DFT results

O vacancy with added 2 H near the interface of SiO2 on Si0.75Ge0.25(001) strained to Si, in the Si0.75Ge0.25, 0.3 Å away from interface 1
functional: r2SCAN
remark: one site in one model; not checked against measurements
binding energy (positive if bound) relative to 2 separate atoms of interstitial H 8.3 Å into the Si0.75Ge0.25 (Fermi level at the VBM of Si0.75Ge0.25): 3.01 eV
binding energy (positive if bound) relative to 2 separate atoms of interstitial H 8.3 Å into the Si0.75Ge0.25 (Fermi level at mid-gap of Si0.75Ge0.25): 3.43 eV
binding energy (positive if bound) relative to 2 separate atoms of interstitial H 8.3 Å into the Si0.75Ge0.25 (Fermi level at the CBM of Si0.75Ge0.25): 2.86 eV